First-principles data

## Ge1 Se3 Te1 Zr1 (No. 36)
r2SCAN+rVV10 results
exfoliation energy: 18.0 meV/Å²
exfoliation energy: 60 meV/atom
layer ionisation energy: 5.36 eV

## SmOBr (P4/nmm)
r2SCAN+rVV10 results
remark: 4f levels left out
exfoliation energy: 19.8 meV/Å²
exfoliation energy: 51 meV/atom
layer ionisation energy: 7.50 eV
layer electron affinity: 2.19 eV

## CrSe3 (chromium selenide) (No. 14)
r2SCAN+rVV10 results
exfoliation energy: 20.5 meV/Å²
exfoliation energy: 70 meV/atom
layer ionisation energy: 5.95 eV
layer electron affinity: 4.87 eV

## CoRe2O8 (cobalt rhenium oxide) (No. 164)
r2SCAN+U+rVV10 results
exfoliation energy: 27.4 meV/Å²
exfoliation energy: 71 meV/atom
layer ionisation energy: 8.02 eV

## Mn2RhS6 (manganese rhodium sulfide) (No. 12)
r2SCAN+rVV10 results
exfoliation energy: 21.1 meV/Å²
exfoliation energy: 69 meV/atom
exfoliation energy from a better stacking: 24.6 meV/Å²
layer states at Fermi level: 0.36 per eV per atom
layer work function: 6.22 eV

## F2 O4 P1 Pa1 (No. 59)
r2SCAN+rVV10 results
exfoliation energy: 11.5 meV/Å²
exfoliation energy: 28 meV/atom
layer ionisation energy: 9.06 eV

## Cl6 Fr1 H1 (No. 12)
r2SCAN+rVV10 results
exfoliation energy: 11.9 meV/Å²
exfoliation energy: 42 meV/atom
layer ionisation energy: 7.57 eV

## Cl7 Te1 V3 (No. 156)
r2SCAN+U+rVV10 results
exfoliation energy: 11.4 meV/Å²
exfoliation energy: 45 meV/atom
exfoliation energy from a better stacking: 11.9 meV/Å²

## cadmium(II) hydroxide (No. 164)
r2SCAN+rVV10 results
exfoliation energy: 36.7 meV/Å²
exfoliation energy: 78 meV/atom
layer ionisation energy: 4.65 eV
layer electron affinity: 1.78 eV
layer thickness between outermost nuclei: 4.12 Å

## B2 O6 Pu1 (No. 5)
r2SCAN+rVV10 results
exfoliation energy: 19.0 meV/Å²
exfoliation energy: 55 meV/atom
layer ionisation energy: 7.63 eV
layer electron affinity: 6.08 eV

## copper indium thiophosphate (No. 9)
r2SCAN+rVV10 results
exfoliation energy: 18.0 meV/Å²
exfoliation energy: 58 meV/atom
layer step in vacuum level: 0.49 eV
layer thickness between outermost nuclei: 3.36 Å
layer strain when freed: 0.0 %

## CoC4N2H4Cl2 (No. 65)
r2SCAN+rVV10 results
exfoliation energy: 18.9 meV/Å²
exfoliation energy: 36 meV/atom
layer ionisation energy: 5.55 eV
layer electron affinity: 4.07 eV
layer thickness between outermost nuclei: 4.13 Å